formula	system	method	remark	initial-state oxygen 1s core-electron binding energy minus its mean value in the film without defects [eV]	initial-state ΔBE(O 1s) vs. the same atom without the defect [eV]
non-crystalline In-Ga oxide of metal composition In:Ga = 2:1	O atom (bonded to 3 In and 1 Ga; 2.38 Å from the defect) at an O vacancy holding one H (charge +1; as H on metal; the missing O was bonded to 2 In and 1 Ga; nearest metals Ga at 2.0 Å, In at 2.1 Å, In at 2.2 Å, In at 3.4 Å and In at 3.6 Å)	DFT (r2SCAN)	not checked against measurements; a learned potential made the glass; includes a lasting rearrangement of the glass; without the cell's charged background, about 0.2 eV higher per unit of positive charge; with the core hole its sign may differ	0.48	0.48
non-crystalline In-Zn oxide of metal composition In:Zn = 2:1	O atom (bonded to 3 In and 1 Zn; 3.57 Å from the defect) at interstitial H (charge -1; as a hydroxyl; nearest metals Zn at 2.5 Å, In at 2.6 Å, In at 2.6 Å, Zn at 2.7 Å and In at 2.9 Å)	DFT (r2SCAN)	not checked against measurements; a learned potential made the glass; it may ionize in a larger cell; metals trap two of the electrons, and in HSE06 such forms are almost never as stable as charge +1; includes a lasting rearrangement of the glass; without the cell's charged background, about 0.2 eV higher per unit of positive charge; with the core hole its sign may differ	-0.12	-0.11
non-crystalline In-Ga oxide of metal composition In:Ga = 1:2	O atom (bonded to 2 Ga; 3.30 Å from the defect) at an O vacancy holding one H (charge +1; as H on metal; the missing O was bonded to 3 Ga; nearest metals Ga at 1.9 Å, Ga at 2.3 Å, Ga at 2.7 Å, Ga at 2.9 Å and Ga at 2.9 Å)	DFT (r2SCAN)	not checked against measurements; a learned potential made the glass; without the cell's charged background, about 0.2 eV higher per unit of positive charge; with the core hole its sign may differ	-0.87	-0.05
amorphous In-Ga oxide (In:Ga = 1:5)	O atom (bonded to 3 Ga; 3.05 Å from the defect) at an O vacancy (charge 0; the missing O was bonded to 3 Ga; nearest metals Ga at 1.7 Å, Ga at 2.2 Å, Ga at 2.2 Å, Ga at 3.4 Å and Ga at 3.5 Å)	DFT (r2SCAN)	not checked against measurements; a learned potential made the glass; includes a lasting rearrangement of the glass; with the core hole its sign may differ	-0.30	-0.18
non-crystalline In-Zn oxide of metal composition In:Zn = 1:2	O atom (bonded to 1 In and 3 Zn; 2.81 Å from the defect) at interstitial H (charge +1; as a hydroxyl; nearest metals Zn at 2.4 Å, Zn at 2.5 Å, Zn at 2.6 Å, In at 2.7 Å and Zn at 3.0 Å)	DFT (r2SCAN)	not checked against measurements; a learned potential made the glass; without the cell's charged background, about 0.2 eV higher per unit of positive charge; with the core hole its sign may differ	-0.17	-0.10
non-crystalline In–Ga–Zn oxide with [In]:[Ga]:[Zn] = 2:3:1	O atom (bonded to 4 In; 2.83 Å from the defect) at an O vacancy (charge +2; the missing O was bonded to 2 In, 1 Ga and 1 Zn; nearest metals In at 2.3 Å, In at 2.6 Å, Zn at 2.7 Å, Ga at 2.7 Å and In at 3.4 Å)	DFT (r2SCAN)	not checked against measurements; a learned potential made the glass; without the cell's charged background, about 0.2 eV higher per unit of positive charge; with the core hole its sign may differ	0.23	0.08
non-crystalline Ga-Zn oxide of metal composition Ga:Zn = 1:1	O atom (bonded to 2 Ga and 1 Zn; 3.04 Å from the defect) at an O vacancy holding one H (charge -1; as H on metal; the missing O was bonded to 2 Ga and 1 Zn; nearest metals Ga at 1.2 Å, Ga at 1.8 Å, Zn at 2.1 Å, Ga at 3.4 Å and Ga at 3.7 Å)	DFT (r2SCAN)	not checked against measurements; a learned potential made the glass; metals trap two of the electrons; without the cell's charged background, about 0.2 eV higher per unit of positive charge; with the core hole its sign may differ	0.48	0.23
non-crystalline Ga-Zn oxide of metal composition Ga:Zn = 1:5	O atom (bonded to 4 Zn; 3.89 Å from the defect) at interstitial H (charge -1; as H on metal; nearest metals Zn at 1.7 Å, Zn at 1.7 Å, Ga at 2.9 Å, Zn at 3.2 Å and Zn at 3.2 Å)	DFT (r2SCAN)	not checked against measurements; a learned potential made the glass; usually not the lowest form at this charge; without the cell's charged background, about 0.2 eV higher per unit of positive charge; with the core hole its sign may differ	-0.26	-0.12
amorphous Ga-Zn oxide (Ga:Zn = 5:1)	O atom (bonded to 3 Ga; 2.64 Å from the defect) (the higher in shift of 2 such) at an O vacancy with one H 4.0 Å away (charge +1; as H on metal; the missing O was bonded to 3 Ga; the metals nearest to the vacant site are Ga at 1.7 Å, Ga at 2.1 Å, Ga at 2.4 Å, Ga at 3.0 Å and Ga at 3.4 Å)	DFT (r2SCAN)	not checked against measurements; a learned potential made the glass; includes a lasting rearrangement of the glass; without the cell's charged background, about 0.2 eV higher per unit of positive charge; with the core hole its sign may differ	0.38	0.52
non-crystalline In–Ga–Zn oxide with [In]:[Ga]:[Zn] = 2:1:1	O atom (bonded to 3 In and 1 Zn; 2.33 Å from the defect) at an O vacancy (charge +2; the missing O was bonded to 3 In and 1 Ga; nearest metals In at 2.2 Å, In at 2.3 Å, Ga at 2.4 Å, In at 2.5 Å and In at 3.3 Å)	DFT (r2SCAN)	not checked against measurements; a learned potential made the glass; without the cell's charged background, about 0.2 eV higher per unit of positive charge; with the core hole its sign may differ	0.59	0.35
non-crystalline Ga-Zn oxide of metal composition Ga:Zn = 1:2	O atom (bonded to 3 Ga; 2.83 Å from the defect) at an O vacancy with one H 4.0 Å away (charge -1; as H on metal; the missing O was bonded to 1 Ga and 2 Zn; the metals nearest to the vacant site are Zn at 1.4 Å, Zn at 1.7 Å, Ga at 2.1 Å, Ga at 3.1 Å and Zn at 3.2 Å)	DFT (r2SCAN)	not checked against measurements; a learned potential made the glass; metals trap two of the electrons, and in HSE06 such forms are almost never as stable as charge +1; without the cell's charged background, about 0.2 eV higher per unit of positive charge; with the core hole its sign may differ	0.14	-0.01
non-crystalline In–Ga–Zn oxide with [In]:[Ga]:[Zn] = 2:1:3	O atom (bonded to 2 In, 1 Ga and 1 Zn; 3.28 Å from the defect) at an O vacancy (charge +2; the missing O was bonded to 1 In, 1 Ga and 2 Zn; nearest metals Zn at 2.2 Å, Ga at 2.3 Å, Zn at 2.4 Å, In at 2.6 Å and Zn at 3.4 Å)	DFT (r2SCAN)	not checked against measurements; a learned potential made the glass; without the cell's charged background, about 0.2 eV higher per unit of positive charge; with the core hole its sign may differ	0.09	0.07
non-crystalline In–Ga–Zn oxide with [In]:[Ga]:[Zn] = 1:2:1	O atom (bonded to 2 Ga and 1 Zn; 3.19 Å from the defect) at an O vacancy (charge +2; the missing O was bonded to 2 Ga and 1 Zn; nearest metals Ga at 1.9 Å, Zn at 2.3 Å, Ga at 2.6 Å, Zn at 3.2 Å and Zn at 3.2 Å)	DFT (r2SCAN)	not checked against measurements; a learned potential made the glass; without the cell's charged background, about 0.2 eV higher per unit of positive charge; with the core hole its sign may differ	0.33	0.00
non-crystalline In–Ga–Zn oxide with [In]:[Ga]:[Zn] = 3:2:1	O atom (bonded to 2 Ga and 1 Zn; 3.75 Å from the defect) at an O vacancy holding one H (charge +1; as H on metal; the missing O was bonded to 1 In, 1 Ga and 2 Zn; nearest metals Ga at 1.9 Å, Zn at 2.3 Å, In at 2.5 Å, Zn at 2.6 Å and Ga at 3.2 Å)	DFT (r2SCAN)	not checked against measurements; a learned potential made the glass; includes a lasting rearrangement of the glass; without the cell's charged background, about 0.2 eV higher per unit of positive charge; with the core hole its sign may differ	0.04	-0.02
amorphous In-Zn oxide (In:Zn = 1:5)	O atom (bonded to 1 In and 4 Zn; to 4 Zn without the defect; 3.81 Å from the defect) at an O vacancy holding one H (charge -1; as H on metal; the missing O was bonded to 2 In and 2 Zn; nearest metals Zn at 1.8 Å, In at 2.3 Å, In at 2.4 Å, Zn at 2.7 Å and Zn at 3.6 Å)	DFT (r2SCAN)	not checked against measurements; a learned potential made the glass; it may ionize in a larger cell; metals trap two of the electrons, and in HSE06 such forms are almost never as stable as charge +1; without the cell's charged background, about 0.2 eV higher per unit of positive charge; with the core hole its sign may differ	0.01	0.05
non-crystalline In–Ga–Zn oxide with [In]:[Ga]:[Zn] = 1:4:1	O atom (bonded to 3 Ga; 3.41 Å from the defect) at an O vacancy holding one H (charge +1; as H on metal; the missing O was bonded to 2 Ga and 1 Zn; nearest metals Zn at 1.6 Å, Ga at 1.7 Å, Ga at 3.1 Å, Ga at 3.1 Å and Ga at 3.3 Å)	DFT (r2SCAN)	not checked against measurements; a learned potential made the glass; without the cell's charged background, about 0.2 eV higher per unit of positive charge; with the core hole its sign may differ	0.72	-0.17